{"formula": "Ti2SiC", "sg": "P63/mmc, no. 194", "case": "Zn at infinite dilution", "xc": "r2SCAN", "enthalpy of solution of Zn substituting for Si [eV]": 0.17, "solution energy of Zn on the Si site at saturation [eV]": 0.17, "Zn_Si defect relaxation volume ΔV_rel [Å³]": 3.5}
{"formula": "C54 TiSi2", "case": "Zn at infinite dilution", "xc": "r2SCAN", "enthalpy of solution of Zn substituting for Si [eV]": 1.10, "solution energy of Zn on the Si site at saturation [eV]": 1.10, "Zn_Si defect relaxation volume ΔV_rel [Å³]": 3.7, "solute–vacancy binding energy of Zn substituting for Si [eV]": 0.46}